{"compound": "Lu2TaNbSe8", "space_group": "P2", "method": "hybrid DFT (HSE06)", "ΔEf [eV/atom]": -1.20}
{"compound": "cesium strontium fluoride", "space_group": "R-3c", "method": "SevenNet-0 (machine-learned potential)", "ΔEf [eV/atom]": -3.41}
{"compound": "TaSi4C5", "space_group": "Cm", "method": "DFT (PBEsol)", "ΔEf [eV/atom]": 0.57}
{"compound": "ordered Ta0.5Nb0.5Mo3", "space_group": "Amm2", "method": "hybrid DFT (HSE06)", "remark": "doubtful: it includes the strain energy of another functional's geometry", "ΔEf [eV/atom]": -0.11}